Calculated properties

formula; system; method; remark; result
amorphous HfO₂ surface with OH at an areal density of 6.7 nm⁻²; S atom (bonded to O and 2 Cl) of intact adsorbed SOCl2, adsorbed at an areal density of 0.84/nm²; PBEsol ΔSCF on r2SCAN+rVV10 geometries; "its lab check passed, but had no case like this; one small patch, and a learned potential made the glass; at best metastable, as a reacted form is lower; less sure, as electrons probably drifted into a level that the hole pulls down"; S 2p3/2 BE (vs. E_vac of the adsorbate-free surface, one-point calibration to experiment) 172.00 eV
sixfold-coordinated site on the α-AlF₃ (01-12) surface; reaction Al* + 3 F* + 2 Hacnac(g) → Al vacancy + AlF(acnac)2(g) + 2 HF(g) (acnac = 4-iminopent-2-en-2-olate) at a top Al atom (originally bonded to 6 F), A = 1.92 nm² per surface cell; rev-vdW-DF2//r2SCAN+rVV10; r2SCAN+rVV10 missed its lab check on which materials etch; energy change of the overall reaction per etched atom 4.12 eV